Task: estimate the r2SCAN's bands fitted to HSE06's (with spin-orbit coupling) result for InZnPSe [R3m].
Answer: electronic band gap used (HSE06 hybrid functional, spin-orbit effects included) 1.65 eV